Simulation summary

MACE-MPA-0+D3(BJ) (machine-learned potential) run on LaPtI (P-3m1), +1.5% biaxial strain in the (0001) plane finished: strain energy = 2.980 meV atom⁻¹, ⟨σ∥⟩ (tension positive) = 1.001 GPa
DFT (r2SCAN) run on Nb5Pb (Cmmm) finished: elastic-constant Debye temperature TD = 298.0 K
GFN1-xTB (tight binding) run on In4GaP3As2 (R3m) finished: elastic tensor component C44 = 19.38 GPa, νH = 0.348, HV (empirical estimate) = 3.211 GPa, longitudinal sound velocity vl (polycrystalline) = 4.294 km s⁻¹, transverse wave speed cT in a polycrystalline solid = 2.075 km s⁻¹, elastic-constant Debye temperature TD = 234.5 K
DFT-PBEsol run on Sr2SiO4 (I4/mmm) (remark: without LO-TO splitting) finished: top zone-centre optical mode = 611 cm⁻¹
PET-OMAD-S (machine-learned potential) run on In7N3Sb4 (R3), pressurized to 6 GPa (remark: without LO-TO splitting) finished: top zone-centre optical mode = 547 cm⁻¹
AM05 run on WO3 (P4/nmm), under +4.5% shear between [001] and [110] finished: strain energy = 5.203 meV atom⁻¹, τ = 2.631 GPa
DFT-PBEsol run on NaCuS (P63/mmc) finished: atomic volume = 17.6 Å^3/atom
PET-OMAD-S (machine-learned potential) run on CaF2-type CoSi2, -1% (001) biaxial strain finished: strain energy = 2.157 meV atom⁻¹, ⟨σ∥⟩ (tension positive) = -2.754 GPa
DFT (LDA) run on CsVTe3 (C2221), with the lattice vectors of CsVSe3 finished: theoretical band gap Eg = 0.00 eV
PET-MAD-S 1.6+D3(BJ) (machine-learned potential) run on BaLaO2Cl (P4mm) finished: GH = 14.57 GPa, Hill-averaged Young's modulus = 39.25 GPa, elastic tensor component C11 = 80.37 GPa, elastic tensor component C12 = 33.93 GPa, elastic tensor component C13 = 31.94 GPa, elastic tensor component C33 = 45.87 GPa
PBEsol+D3(BJ) run on BaLaAgS3 (Cmcm) finished: theoretical Eg (direct) = 1.999 eV
Stillinger-Weber (force field) run on Cd3ZnSeTe3 (R3m), -1.5% (10-10) biaxial strain finished: strain energy = 3.908 meV atom⁻¹, ⟨σ∥⟩ (tension positive) = -1.354 GPa
DFT-PBEsol run on TaNbSi (Fmmm) finished: elastic-constant Debye temperature TD = 427.9 K
PET-OMat-S (machine-learned potential) run on Zr2Ni2Si (Immm) finished: bulk modulus = 150 GPa
rev-vdW-DF2 run on ThSi2-type YSi2 (I41/amd), +1% biaxial strain in the (001) plane finished: theoretical band gap Eg = 0.00 eV; vs lab value: unstrained YSi2 (phase not stated): band gap 0 eV (metallic, no gap)
BEEF-vdW run on Cd2HgS2Te (P3m1) finished: bulk modulus = 40 GPa
SevenNet-l3i5 (machine-learned potential) run on CuHg2GaSe4 (I-4) finished: bulk modulus = 50 GPa
DFT-PBEsol run on In3Al2P3Sb2 (R3m) finished: theoretical band gap Eg = 0.00 eV
vdW-DF-C09 run on NbCo2 (Immm) finished: theoretical band gap Eg = 0.00 eV; vs lab value: NbCo2 (MgCu2 type, Fd-3m): band gap 0 eV (a metal, no gap)
optB88-vdW run on Yb6NbO12 (R-3) finished: density of electronic states g(E) within roughly 0.4 eV on either side of the Fermi level = 0.558 states/eV per atom
DFT (LDA) run on ZnH2CdO2Cl2 (P3m1) finished: hole conductivity effective mass (directional harmonic mean) = 1.312 m0, GH = 16.18 GPa, Hill-averaged Young's modulus = 44.33 GPa, elastic tensor component C11 = 103.3 GPa, elastic tensor component C12 = 64.25 GPa
r²SCAN+D3(BJ) run on GePTe3 (R-3), +3% (0001) biaxial strain (remark: doubtful: it relaxed to a cell whose proportions differ from the given one's by over 8%) finished: strain energy = 10.42 meV atom⁻¹, ⟨σ∥⟩ (tension positive) = 1.657 GPa
HSEsol run on HfZrRu2Sb2 (P-4m2) finished: minimum optical phonon frequency ω_min at the Γ point (imaginary modes negative) = 81.82 cm⁻¹
DFT-PBEsol run on NbWSiC3 (P3m1), +1.6% (10-10) biaxial strain finished: minimum optical phonon frequency ω_min at the Γ point (imaginary modes negative) = 81.18 cm⁻¹